Simulation summary

crystal	symmetry	case	method	remark	highest phonon wavenumber at q = 0 (without LO–TO splitting) [cm⁻¹]
rhombohedral SrCa2Zr2Nb2O12	R-3m, No. 166	-	SevenNet-0+D3(BJ) (machine-learned potential)	without LO-TO splitting	902
cubic AgAl5S8	F-43m, No. 216	-	PET-OMat-S+D3(BJ) (machine-learned potential)	without LO-TO splitting	474
MgZn4O5	C2/m	-	rigid-ion Morse (force field)	without LO-TO splitting	669
HfTiO4	I-4m2	+1.5% shear strain between [110] and [001]	PBE	doubtful: the cells may differ in a second way, such as a distortion that only some of them made, so their differences needn't come from the stated change; without LO-TO splitting	667
cubic LiMgPdAu	F-43m, No. 216	-	PBE	without LO-TO splitting	348
Al2PAs	P-4m2	-	PBEsol	without LO-TO splitting	413
rhombohedral ZnFe2HfO6	R3, No. 146	-	PET-OMat-S (machine-learned potential)	without LO-TO splitting	655
Cd4S2SeTe	P4mm	-	optB88-vdW	without LO-TO splitting	255